HSE06+D3 predicts that Al2PSb (space group I-42d) has a HSE06 maximum zone-center phonon frequency without the non-analytical term correction of 449 1/cm, a HSE06-calculated ratio of the strongest infrared line's strength to the summed strength of all lines of 38 %, a HSE06 integrated intensity of the strongest infrared band of 607 km/mol per formula unit, a ΣI_IR/V (all modes, HSE06) of 16.82 km/mol per Å³ and a ν (strongest IR line, HSE06) of 442 1/cm.
HSE06 predicts that La2Bi2Ti3O12 (space group I4/mmm) has a HSE06 maximum zone-center phonon frequency without the non-analytical term correction of 871 1/cm.
HSE06 gives CaNiO6Si2 (space group C2/c) a HSE06 maximum zone-center phonon frequency without the non-analytical term correction of 1052 1/cm, a HSE06 integrated intensity of the strongest infrared band of 1079 km/mol per formula unit, a ΣI_IR/V (all modes, HSE06) of 64.00 km/mol per Å³ and a HSE06-calculated ratio of the strongest infrared line's strength to the summed strength of all lines of 15 %.
HSE06+D3 predicts that Bi2O4Sr (space group C2/m) has a HSE06 maximum zone-center phonon frequency without the non-analytical term correction of 701 1/cm, a HSE06-calculated ratio of the strongest infrared line's strength to the summed strength of all lines of 30 %, a HSE06 integrated intensity of the strongest infrared band of 1714 km/mol per formula unit, a ΣI_IR/V (all modes, HSE06) of 47.82 km/mol per Å³ and a ν (strongest IR line, HSE06) of 220 1/cm.
HSE06 predicts that GaLa4LiO8 (space group Cmmm) has a HSE06 maximum zone-center phonon frequency without the non-analytical term correction of 716 1/cm.
HSE06 predicts that perovskite thulium cobaltite has a HSE06 maximum zone-center phonon frequency without the non-analytical term correction of 708 1/cm, a HSE06 integrated intensity of the strongest infrared band of 624 km/mol per formula unit, a ΣI_IR/V (all modes, HSE06) of 73.91 km/mol per Å³ and a HSE06-calculated ratio of the strongest infrared line's strength to the summed strength of all lines of 17 %.
HSE06 predicts that Bi2ClLaO4 (space group P4/mmm) has a HSE06 maximum zone-center phonon frequency without the non-analytical term correction of 530 1/cm, a HSE06 integrated intensity of the strongest infrared band of 4720 km/mol per formula unit, a ΣI_IR/V (all modes, HSE06) of 50.80 km/mol per Å³, a HSE06-calculated ratio of the strongest infrared line's strength to the summed strength of all lines of 65 % and a ν (strongest IR line, HSE06) of 260 1/cm.
HSE06 gives Ag2BeSnTe4 (space group I-4) a HSE06 maximum zone-center phonon frequency without the non-analytical term correction of 432 1/cm, a HSE06 integrated intensity of the strongest infrared band of 668 km/mol per formula unit, a ΣI_IR/V (all modes, HSE06) of 5.68 km/mol per Å³, a HSE06-calculated ratio of the strongest infrared line's strength to the summed strength of all lines of 49 % and a ν (strongest IR line, HSE06) of 432 1/cm.
HSE06 predicts that stannite-type copper zinc germanium sulfide has a HSE06 maximum zone-center phonon frequency without the non-analytical term correction of 388 1/cm, a HSE06 integrated intensity of the strongest infrared band of 538 km/mol per formula unit, a ΣI_IR/V (all modes, HSE06) of 11.36 km/mol per Å³, a HSE06-calculated ratio of the strongest infrared line's strength to the summed strength of all lines of 31 % and a ν (strongest IR line, HSE06) of 372 1/cm.
HSE06 predicts that beta-Mn2V2O7 (space group C2/m) has a HSE06 maximum zone-center phonon frequency without the non-analytical term correction of 939 1/cm, a HSE06 integrated intensity of the strongest infrared band of 3623 km/mol per formula unit, a ΣI_IR/V (all modes, HSE06) of 95.91 km/mol per Å³ and a HSE06-calculated ratio of the strongest infrared line's strength to the summed strength of all lines of 27 %.
HSE06 gives BaAgBiSe3 (space group P21/m) a HSE06 maximum zone-center phonon frequency without the non-analytical term correction of 160 1/cm, a HSE06 Raman efficiency of the most intense line above 50 cm⁻¹ of 1879.4 10⁻⁹ per cm and steradian, a sum of HSE06 scattering efficiencies of all Raman peaks above 50 cm⁻¹ excluding longitudinal optical phonons of 6168.5 10⁻⁹ per cm and steradian, an integrated intensity of the strongest Raman mode normalized to the total spectral area, calculated with HSE06 of 30 % and a dominant Raman peak frequency from the HSE06 hybrid functional of 160 1/cm.
HSE06+D3 gives lead titanate (space group R-3) a HSE06 maximum zone-center phonon frequency without the non-analytical term correction of 718 1/cm, a HSE06-calculated ratio of the strongest infrared line's strength to the summed strength of all lines of 37 %, a HSE06 integrated intensity of the strongest infrared band of 2793 km/mol per formula unit and a ΣI_IR/V (all modes, HSE06) of 101.91 km/mol per Å³. In the lab, PbTiO3 (tetragonal, P4mm) shows a highest zone-centre phonon of 794 cm⁻¹ (single crystal, A1(LO3) mode, Raman).
HSE06 predicts that Cu2S3SeSiZn (space group Cm) has a HSE06 maximum zone-center phonon frequency without the non-analytical term correction of 506 1/cm, a HSE06 integrated intensity of the strongest infrared band of 537 km/mol per formula unit, a ΣI_IR/V (all modes, HSE06) of 14.08 km/mol per Å³ and a HSE06-calculated ratio of the strongest infrared line's strength to the summed strength of all lines of 25 %.
HSE06+D3 predicts that P2S6Sr2 (space group R-3) has a HSE06 maximum zone-center phonon frequency without the non-analytical term correction of 628 1/cm, a HSE06-calculated ratio of the strongest infrared line's strength to the summed strength of all lines of 56 %, a HSE06 integrated intensity of the strongest infrared band of 739 km/mol per formula unit, a ΣI_IR/V (all modes, HSE06) of 11.41 km/mol per Å³ and a ν (strongest IR line, HSE06) of 628 1/cm.